With r²SCAN+rVV10, we obtain for HfSb (P6$_3$/mmc) a formation energy per atom of -0.60 eV/atom.

Calculations on Zr$_2$GeAsS$_4$ (P$\bar{3}$m1) with HSE yield a formation energy per atom of -1.32 eV/atom.

Calculations on RbNaCa₂I₆ (R3̄, No. 148) with r²SCAN+rVV10 yield a formation energy per atom of -1.72 eV/atom.

With r²SCAN+rVV10, we obtain for Na$_2$GaAlO$_4$ (Pc) a formation energy per atom of -2.46 eV/atom.

Calculations on TaAu2 (I4/mmm) with revTPSS yield a formation energy per atom of -0.09 eV/atom.

Calculations on ScZr$_{23}$N$_{32}$ (Pm) with r²SCAN yield a formation energy per atom of -1.78 eV/atom.

Calculations on Zr$_{32}$Au$_{14}$C$_{16}$PS (Amm2) with r²SCAN yield a formation energy per atom of -0.83 eV/atom.

Calculations on Ca$_2$BiTaO$_6$ (R3) with r²SCAN yield a formation energy per atom of -2.79 eV/atom.

Calculations on AcOI (P4/nmm) with r²SCAN+rVV10 yield a formation energy per atom of -3.11 eV/atom.

With r²SCAN, we obtain for KMoO3F (P21/m) a formation energy per atom of -2.42 eV/atom.

Calculations on MgHfAs$_2$ (I4$_1$/amd) with r²SCAN yield a formation energy per atom of -0.91 eV/atom.

With r²SCAN+rVV10, we obtain for CsLi$_{14}$TaSb$_4$S$_{20}$ (P2$_1$) a formation energy per atom of -1.06 eV/atom.

Calculations on Ni$_8$Nb$_{15}$WO$_{48}$ (P1) with r²SCAN+U yield a formation energy per atom of -2.60 eV/atom.

Calculations on MgZn$_2$O$_3$ (P2$_1$/c) with r²SCAN yield a formation energy per atom of -2.02 eV/atom.

Calculations on KSr$_2$PCl$_2$ (P6$_3$/mmc) with r²SCAN yield a formation energy per atom of -2.03 eV/atom.

With r²SCAN+U, we obtain for NiO (P6$_3$/mmc) a formation energy per atom of -1.15 eV/atom. Experiment gives NiO (rock salt, Fm-3m) a formation enthalpy of -240 kJ/mol.